DFT results

DFT-PBEsol predicts that a neutral Ti vacancy in Ti2SiGe (P-6m2) (36-atom cell) has a mean outward NN displacement Δr around the defect of -0.196 Å and a greatest distance moved by any host atom of 0.251 Å.
DFT-PBEsol gives a neutral Ag vacancy (V_Ag) (7-fold site) in Ag4BaSb2 (R-3m, No. 166) (supercell of 28 atoms) a mean outward NN displacement Δr around the defect of -0.167 Å and a greatest distance moved by any host atom of 0.257 Å.
DFT-PBE predicts that a neutral Ge vacancy in Si2GeSn (R3m) (28-atom cell) has a mean outward NN displacement Δr around the defect of -0.397 Å and a greatest distance moved by any host atom of 0.501 Å.
DFT-r2SCAN gives a neutral S vacancy (V_S) (site 4 of 4) in Be2S4SeZn3 (R3m, No. 160) (supercell of 40 atoms) a mean outward NN displacement Δr around the defect of -0.222 Å and a greatest distance moved by any host atom of 0.401 Å.
DFT-r2SCAN gives a neutral Mg antisite on the Sn site (Mg_Sn) in magnesium tin nitride (MgSnN2) (R3m, No. 160) (supercell of 28 atoms) a mean outward NN displacement Δr around the defect of 0.001 Å and a greatest distance moved by any host atom of 0.099 Å.
DFT-r2SCAN predicts that a neutral Mn vacancy (V_Mn) in manganese(II) aluminate spinel (supercell of 56 atoms) has a mean outward NN displacement Δr around the defect of 0.065 Å and a greatest distance moved by any host atom of 0.065 Å.
DFT-PBEsol gives a neutral Si vacancy (V_Si) in CoNiSi4 (P4/mmm, No. 123) (supercell of 24 atoms) a mean outward NN displacement Δr around the defect of 0.020 Å and a greatest distance moved by any host atom of 0.047 Å.
DFT-PBEsol predicts that a neutral Zn antisite on the Cd site (Zn_Cd) (next to 3 Se and 1 Te) in Cd2SeTe4Zn3 (Cm, No. 8) (supercell of 30 atoms) has a mean outward NN displacement Δr around the defect of -0.147 Å and a greatest distance moved by any host atom of 0.152 Å.
PBE+D3(BJ) predicts that a neutral Mo antisite on the Zr site (Mo_Zr) in MoS4Zr (P-6m2, No. 187) (supercell of 24 atoms) has a mean outward NN displacement Δr around the defect of -0.113 Å and a greatest distance moved by any host atom of 0.115 Å.
DFT-PBEsol gives a neutral Mn antisite on the Cr site (Mn_Cr) in B2CrMn (Amm2, No. 38) (supercell of 24 atoms) a mean outward NN displacement Δr around the defect of -0.009 Å and a greatest distance moved by any host atom of 0.022 Å.
DFT-r2SCAN gives a neutral B vacancy (V_B) in BBe2F2O3Rb (R32, No. 155) (supercell of 36 atoms) a mean outward NN displacement Δr around the defect of 0.089 Å and a greatest distance moved by any host atom of 0.089 Å.
DFT-r2SCAN predicts that a neutral N vacancy (V_N) (site 8 of 8) in Ge3N8Si2Sn (Pm, No. 6) (supercell of 28 atoms) has a mean outward NN displacement Δr around the defect of -0.074 Å and a greatest distance moved by any host atom of 0.325 Å.
PBE+D3(BJ) gives a neutral Sb vacancy (V_Sb) (site 1 of 6) in Sb6SeTe8 (P1, No. 1) (supercell of 30 atoms) a mean outward NN displacement Δr around the defect of -0.056 Å and a greatest distance moved by any host atom of 0.243 Å.
DFT-PBEsol gives a neutral N vacancy (V_N) (next to 1 Ga and 3 In) in GaInN2 (P3m1, No. 156) (supercell of 36 atoms) a mean outward NN displacement Δr around the defect of -0.084 Å and a greatest distance moved by any host atom of 0.168 Å.
DFT-PBEsol predicts that a neutral Sc antisite on the Al site (Sc_Al) in AlN4Sc3 (Pmmm, No. 47) (in-plane biaxial strain of +0.75%, (100) orientation (pseudocubic {110}), 32-atom simulation cell) has a mean outward NN displacement Δr around the defect of 0.061 Å and a greatest distance moved by any host atom of 0.074 Å.
DFT-r2SCAN gives a neutral S vacancy (V_S) (next to 1 Cu and 3 Ga) in copper thiogallate (CuGaS2) (Pmn2_1, No. 31) (supercell of 32 atoms) a mean outward NN displacement Δr around the defect of -0.303 Å and a greatest distance moved by any host atom of 1.207 Å.
DFT-PBEsol gives a neutral Ba vacancy (V_Ba) in Ba2Cu2LaO8Ta (P4/mmm, No. 123) (supercell of 28 atoms) a mean outward NN displacement Δr around the defect of 0.049 Å and a greatest distance moved by any host atom of 0.206 Å.
DFT-PBEsol predicts that a neutral Sr vacancy in Sr6GaN5 (P63/mcm) (24-atom cell) has a mean outward NN displacement Δr around the defect of 0.201 Å and a greatest distance moved by any host atom of 0.379 Å.
PBE+D3(BJ) gives a neutral Sb vacancy (5-fold site) in BiSbS3 (Cm) (30-atom cell) a mean outward NN displacement Δr around the defect of 0.106 Å and a greatest distance moved by any host atom of 0.736 Å.
DFT-PBEsol predicts that a neutral Ta vacancy (V_Ta) in C3N3Nb3Ta2W (P31m, No. 157) (supercell of 36 atoms) has a mean outward NN displacement Δr around the defect of 0.083 Å and a greatest distance moved by any host atom of 0.118 Å.
DFT (LDA) predicts that a neutral Sc vacancy (V_Sc) (site 1 of 2) in N5Sc3Y2 (C2/m, No. 12) (supercell of 30 atoms) has a mean outward NN displacement Δr around the defect of 0.189 Å and a greatest distance moved by any host atom of 0.199 Å.
DFT-r2SCAN predicts that a neutral O vacancy in ZnCr2O4 (I41/amd) (28-atom cell) has a mean outward NN displacement Δr around the defect of -0.104 Å and a greatest distance moved by any host atom of 0.318 Å.
DFT-PBEsol predicts that a neutral Cu antisite on the Al site (Cu_Al) in AlCuTi2 (P4/mmm, No. 123) (supercell of 32 atoms) has a mean outward NN displacement Δr around the defect of -0.015 Å and a greatest distance moved by any host atom of 0.028 Å.
DFT-PBE gives a neutral Al antisite on the Ga site (Al_Ga) in AlB4GaN6 (P3m1, No. 156) (supercell of 48 atoms) a mean outward NN displacement Δr around the defect of -0.041 Å and a greatest distance moved by any host atom of 0.057 Å.